compound & symmetry & system & method & remark & (+/0) thermodynamic transition level above the valence band edge [eV] & (+/0) thermodynamic transition level below the conduction band edge [eV] \\
\hline
polar orthorhombic hafnium(IV) oxide & Pca2$_1$ & Mg-Ti pair (Mg$_\text{Hf}$–Ti$_\text{Hf}$) & DFT-HSE06 & the host may rearrange around Mg_Hf–Ti_Hf(+1); a lower state of Mg_Hf–Ti_Hf(+1) may be missing; the host may rearrange around Mg_Hf–Ti_Hf(0) & 0.71 & 5.38 \\